Na<sub>2</sub>Cu<sub>2</sub>ZrTe<sub>4</sub> in No. 12 by r²SCAN => DOS near E<sub>F</sub> (about ±0.2 eV) 0.115 states/eV per atom
HfRuRhIn in No. 216 by HSE => calculated electronic band gap 0.0 eV